Calculated properties

monoclinic WMo3C4 [Cm, monoclinic] by DFT (PBEsol) → DOS within ~0.4 eV of EF 0.468 states/eV per atom, Voigt–Reuss–Hill shear modulus 84.52 GPa, E_Hill 224.4 GPa, maximum zone-centre phonon frequency ω_max of the modelled cell 660.3 cm⁻¹, WC–MoC mixing energy (Cmcm endmembers as reference) -4.339 meV/atom, Hill-averaged Poisson ratio 0.328
rhombohedral Cu3AsSe3S [R3m, rhombohedral] by r2SCAN meta-GGA → DOS within ~0.4 eV of EF 0.425 states/eV per atom, maximum zone-centre phonon frequency ω_max of the modelled cell 295.8 cm⁻¹, Cu3AsS4–Cu3AsSe4 mixing energy (P-43m endmembers as reference) 4.711 meV/atom
orthorhombic CrC4 [Pnnm, orthorhombic], on the lattice of CrB4 by SCAN+rVV10 → DOS within ~0.4 eV of EF 0.363 states/eV per atom
tetragonal ZrHf3Ge4Sb4 [I4mm, tetragonal], at 2 GPa by DFT (PBEsol) → DOS within ~0.4 eV of EF 0.332 states/eV per atom
trigonal Pt5S3Se5Te2 [P3m1, trigonal] by r2SCAN+rVV10 → DOS within ~0.4 eV of EF 0.236 states/eV per atom
orthorhombic GaCd2Pd [Fmmm, orthorhombic] by r2SCAN meta-GGA → DOS within ~0.4 eV of EF 0.314 states/eV per atom, maximum zone-centre phonon frequency ω_max of the modelled cell 187.5 cm⁻¹
monoclinic SnCu [P2/m, monoclinic] by OFR2 → DOS within ~0.4 eV of EF 0.405 states/eV per atom
monoclinic In3Y6PN2 [C2/m, monoclinic], on the lattice of Sc6In3PN2 by HSE12s → DOS within ~0.4 eV of EF 0.337 states/eV per atom
Zr3HfAl8 [P3m1] by r2SCAN meta-GGA → DOS within ~0.4 eV of EF 0.335 states/eV per atom
Y2ZnAl3 [P63/mmc] by DFT-LDA → DOS within ~0.4 eV of EF 0.619 states/eV per atom
δ-tungsten mononitride by WC → DOS within ~0.4 eV of EF 0.518 states/eV per atom
monoclinic Sn3InLu2O6 [C2/m, monoclinic] by HSE06 hybrid DFT → DOS within ~0.4 eV of EF 0.112 states/eV per atom
orthorhombic SiGeC2 [Ama2, orthorhombic] by HSE06 hybrid DFT → DOS within ~0.4 eV of EF 0.191 states/eV per atom, maximum zone-centre phonon frequency ω_max of the modelled cell 1265 cm⁻¹
monoclinic WTa5 [C2/m, monoclinic] by revTPSS → DOS within ~0.4 eV of EF 1.133 states/eV per atom
cubic Si3P4 [Fd-3m, cubic] by HSE06 hybrid DFT (remark: doubtful) → DOS within ~0.4 eV of EF 0.247 states/eV per atom
orthorhombic InAl2Co6Zr3 [Immm, orthorhombic] by rVV10 → DOS within ~0.4 eV of EF 0.551 states/eV per atom, spin polarization around the Fermi energy 44.45 %, maximum site-projected spin moment 0.619 μ_B
triclinic Pb7SnSi4 [P1, triclinic] by rev-vdW-DF2 → DOS within ~0.4 eV of EF 0.401 states/eV per atom
tetragonal Cu4Ni [I4/m, tetragonal] by HSE06 hybrid DFT → DOS within ~0.4 eV of EF 0.296 states/eV per atom
Ga6N2P3As [P3m1], +3% biaxial strain in the (0001) plane, other dimensions held by HSE06 hybrid DFT → DOS within ~0.4 eV of EF 0.035 states/eV per atom, energy difference ΔE with respect to the unstrained lattice 21.61 meV/atom, average in-plane stress (tensile positive) 6.136 GPa
tetragonal Mg2CaBa3 [P4/mmm, tetragonal] by r2SCAN meta-GGA → DOS within ~0.4 eV of EF 1.083 states/eV per atom
monoclinic Pt4Fe [C2/m, monoclinic] by rVV10+SOC → DOS within ~0.4 eV of EF 1.081 states/eV per atom, maximum site-projected spin moment 2.814 μ_B, highest atom-resolved orbital moment mL in absolute value 0.048 μ_B
monoclinic Au3Pt [C2/m, monoclinic] by HSE06 hybrid DFT → DOS within ~0.4 eV of EF 0.304 states/eV per atom
orthorhombic InGeGaTe3 [Fmm2, orthorhombic] by BEEF-vdW → DOS within ~0.4 eV of EF 0.391 states/eV per atom
tetragonal Lu2Ba3O7 [I4/mmm, tetragonal] by DFT (PBEsol) → DOS within ~0.4 eV of EF 0.856 states/eV per atom
monoclinic Ga2AlLa3Mg3Si3 [C2, monoclinic] by mBEEF → DOS within ~0.4 eV of EF 0.367 states/eV per atom
orthorhombic Pd3V [Fmmm, orthorhombic] by HSE03 → DOS within ~0.4 eV of EF 0.491 states/eV per atom, spin polarization around the Fermi energy 10.93 %, maximum site-projected spin moment 2.305 μ_B
trigonal Mo3TiS6Te2 [P3m1, trigonal], +1.5% biaxial strain in the (0001) plane by HSE06+D3(BJ) → DOS within ~0.4 eV of EF 0.123 states/eV per atom, energy difference ΔE with respect to the unstrained lattice 6.681 meV/atom, average in-plane stress (tensile positive) 3.753 GPa
MgCdZr2Zn2 [Imma] by r2SCAN meta-GGA → DOS within ~0.4 eV of EF 0.508 states/eV per atom, maximum zone-centre phonon frequency ω_max of the modelled cell 247.4 cm⁻¹, MgZrZn–CdZrZn mixing energy (P4/nmm endmembers as reference) -21.66 meV/atom
tetragonal Rh2TiGe [I4/mmm, tetragonal] by LDA (VWN) → DOS within ~0.4 eV of EF 0.543 states/eV per atom
orthorhombic LaGe5 [Immm, orthorhombic] by vdW-DF-cx → DOS within ~0.4 eV of EF 0.421 states/eV per atom
trigonal ZrTa2Si3C6 [P3m1, trigonal] by r2SCAN-L → DOS within ~0.4 eV of EF 0.308 states/eV per atom
YMg3Pt4Sb4 [P-43m] by DFT (PBEsol) (remark: doubtful) → DOS within ~0.4 eV of EF 0.358 states/eV per atom, MgPtSb–YPtSb mixing energy (F-43m endmembers as reference) 20.15 meV/atom